Calculated properties

(101̄) PdTe₅ surface [P2/m] | DFT-r2SCAN | E_surf: 0.25 J m-2
(116) chalcopyrite BeSnP₂ surface | DFT-r2SCAN | E_surf: 1.07 J m-2